- GaN [P6$_{3}$mc, #186], wurtzite structure, under a constant hydrostatic pressure of 4 GPa, in tension along [0001], other stresses relaxed, stress and strain counted from the hydrostatic state: HSE06 on r2SCAN geometries (remark: not checked against measurements) ideal tensile strength (ITS) estimate at the critical strain from r2SCAN 39.9 GPa
- Si [Fd-3m], ordered alloy with C on 1 of 32 Si sites, neutral Si31C cell of symmetry I-43m, in tension along [111], other stresses relaxed: r²SCAN (remark: not checked against measurements; earlier instabilities weren't tested; the crystal gives way abruptly) ideal tensile strength (first maximum of the true stress) 19.3 GPa, engineering strain at the peak of the tensile stress–strain curve 12.8 %
- a perfect crystal of bcc Mo, pulled normal to (111) at 0 K with the lateral lattice held and no shear, in its smallest cell, which allows no slip: PBEsol (remark: not checked against measurements) ideal tensile strength σ$_{max}$ (peak normal stress) 45.9 GPa
- AlN [P6$_{3}$mc, #186], ordered B-for-Al substitution (1 per 8 Al sites), wurtzite structure, neutral Al7BN8 cell of symmetry P3m1, in tension along [0001], other stresses relaxed: RPBE (remark: not checked against measurements; earlier instabilities weren't tested; the crystal gives way abruptly) ideal tensile strength (first maximum of the true stress) 24.6 GPa, engineering strain at the peak of the tensile stress–strain curve 8.8 %